Simulation summary

Co1 Fe4 Ti1 [F-43m, #216] by DFT-r2SCAN (remark: doubtful) -> density 7.277 g cm⁻³, average nearest-neighbour interatomic distance 2.501 Å, a 6.705 Å, mean Co-site bond distance (CN = 16) 2.810 Å
calcium orthovanadate [C2, #5] by DFT-PBEsol -> density 3.561 g cm⁻³, average nearest-neighbour interatomic distance 1.844 Å, a 9.613 Å, b-axis lattice constant 5.416 Å, c lattice constant 6.993 Å, conventional-cell β 116.3 °; vs measured: Ca3V2O8 (II, trigonal, R3c): density = 3.177 g/cm³ (X-ray)
O4 Sn1 Zr1 [Pmm2, #25] by DFT-HSE06 -> density 6.090 g cm⁻³, average nearest-neighbour interatomic distance 2.070 Å, a 6.792 Å, b-axis lattice constant 6.826 Å, c lattice constant 6.444 Å
C3 Ta3 W2 Zr1 [P3m1, #156] by DFT-r2SCAN -> density 13.93 g cm⁻³, average nearest-neighbour interatomic distance 2.175 Å, a 3.116 Å, c lattice constant 14.71 Å, mean Zr-site bond distance (CN = 3) 2.279 Å
Cu2 Ga1 In1 Te4 [Pmm2, #25] by DFT-r2SCAN -> density 5.925 g cm⁻³, average nearest-neighbour interatomic distance 2.614 Å
Cs2MgZnP2 [P-4m2] by DFT-r2SCAN -> density 4.119 g cm⁻³, average nearest-neighbour interatomic distance 2.888 Å, a 4.361 Å, c lattice constant 8.849 Å, mean Zn-site bond distance (CN = 4) 2.577 Å
Al1 Ga1 Ti4 [Cmmm, #65] by DFT-r2SCAN -> density 4.859 g cm⁻³, average nearest-neighbour interatomic distance 2.765 Å, a 4.504 Å, b-axis lattice constant 9.703 Å, c lattice constant 4.506 Å, mean Ti-site bond distance (CN = 9) 2.822 Å
N6 Ta5 Zr3 [C2/m, #12] by DFT-r2SCAN -> density 12.01 g cm⁻³, average nearest-neighbour interatomic distance 2.189 Å, a 6.259 Å, b-axis lattice constant 8.917 Å, c lattice constant 6.254 Å, conventional-cell β 90.68 °
Hf1 S4 Se2 Ti2 [Cm, #8] by r²SCAN+D3(BJ) -> density 4.901 g cm⁻³, average nearest-neighbour interatomic distance 2.464 Å, a 18.32 Å, b-axis lattice constant 3.528 Å, c lattice constant 5.877 Å, conventional-cell β 90.11 °
Al1 In2 N2 Sb1 [P-3m1, #164] by DFT-r2SCAN -> density 7.189 g cm⁻³, average nearest-neighbour interatomic distance 2.365 Å, a 3.149 Å, c lattice constant 10.93 Å, mean N-site bond distance (CN = 6) 2.232 Å
Au1 C2 Cd1 Hf4 [P-6m2, #187] by DFT-r2SCAN -> density 12.88 g cm⁻³, average nearest-neighbour interatomic distance 2.458 Å, a 3.277 Å, c lattice constant 14.52 Å, mean Cd-site bond distance (CN = 12) 3.214 Å
Al4 Ru5 Ti3 [Pmm2, #25] by DFT-PBEsol -> density 7.510 g cm⁻³, average nearest-neighbour interatomic distance 2.563 Å, a 3.101 Å, b-axis lattice constant 4.207 Å, c lattice constant 12.83 Å, average Ru-site bond length (first coordination sphere) 2.757 Å